Crystal, System, Method, Remark, Result
amorphous SiO2 with 4.1 OH/nm², "dicarbonyl(cyclopentadienyl)(ethyl)ruthenium adsorbed on a full inhibitor layer of bis(dimethylamino)dimethylsilane (bound by SiMe2(NMe2)2 + H* → SiC4H12N* + C2H7N; 2.1 per nm²), cell footprint 1.45 nm², gas pressure set to 10 Pa", transition-state theory on HSE06-D3(BJ)//r2SCAN+rVV10, not checked against measurements; one patch of a glass that a learned potential made; the slab has a lower form; with estimated vibrations, "log10 of the equilibrium fractional coverage by the intact molecule at 250 °C, ignoring reactions -7.1"
amorphous HfO2 with 6.7 OH per nm², "reaction [C4H9S]* + Y(MeCp)3 → MeCp* + [C4H9S]Y(MeCp)2 (Y(MeCp)3 = tris(methylcyclopentadienyl)yttrium) at a full inhibitor layer of butanethiol (bound by BuSH + OH* → C4H9S* + H2O; 3.3 per nm²), less one molecule per cell,, 1.19 nm² cell", HSE06-D3(BJ)//r2SCAN+rVV10, "not checked against measurements; from a constrained structure, not a true saddle; one patch of a glass that a learned potential made; the constraint may raise the top; the products lie above the transition state", transition-state energy relative to the separated reactants 0.84 eV
TiN(111) with a full monolayer of O at the next-layer N lattice sites and 1/3 ML H bonded to O, "tricarbonyl(trimethylenemethane)ruthenium adsorbed on a full inhibitor layer of 3-hexyne (bound by hexyne + H* → C6H11*; 3.1 per nm²), 1.62 nm² supercell", transition-state theory on optB88-vdW//r2SCAN+rVV10, not checked against measurements; with estimated vibrations, log10 of the rate coefficient for molecular desorption in s⁻¹ at 150 °C 12.4
bare (0001) face of ruthenium, "reaction HfCl4 → HfCl3* + Cl* at a full inhibitor layer of 1-octanethiol (bound by OctSH → C8H17S* + ½ H2; 5.7 per nm²), less one molecule per cell,, 1.57 nm² supercell", r2SCAN+rVV10, not checked against measurements; the reference layer relaxed to a lower form; the top may be a constrained point on the way into the layer, "transition-state energy relative to the separated reactants 0.99 eV; ΔE‡ shift of the TS level by the inhibitor (inhibited − uninhibited, best site on each) 3.81 eV"
bare (111) face of copper, "reaction [C6H6N]* + Ru(EtCp)(dmpd) → dmpd* + [C6H6N]Ru(EtCp) (Ru(EtCp)(dmpd) = (2,4-dimethylpentadienyl)(ethylcyclopentadienyl)ruthenium) at a full inhibitor layer of aniline (bound by aniline → C6H6N* + ½ H2; 5.4 per nm²), 1.48 nm² supercell", rev-vdW-DF2//r2SCAN+rVV10, "not checked against measurements; a surface atom is drawn up, over an unknown barrier; from a constrained structure, not a true saddle", transition-state energy relative to the separated reactants 3.36 eV; barrier height measured from the adsorbed state 3.82 eV
bare (110) face of tungsten, "reaction Hf(NO3)4 → HfN4O12* (with its ring open) at a full inhibitor layer of acetic acid (bound by AcOH → C2H3O2* + ½ H2; 7.4 per nm²), cell footprint 1.48 nm², gas pressure set to 10 Pa", transition-state theory on optB88-vdW//r2SCAN+rVV10, "not checked against measurements; from a constrained structure, not a true saddle; its electronic state is in doubt; other bonds change too; the inhibitors move aside, over an unknown barrier; the top may be a constrained point on the way into the layer; with estimated vibrations", "log k_b (base 10, backward reaction, s⁻¹) at 250 °C -18.0; log10 of the probability of reaction per gas-surface collision at 250 °C -12.7"